Calculated properties

compound	space group	method	average volume per atom [Å^3/atom]
monoclinic Bi1 Ge2 Na2 Sb1 Te6	Cm	PET-MAD-S 1.6 (machine-learned potential)	30.6
cubic H6 Os1 Sr2	Fm-3m	r2SCAN+SOC	12.3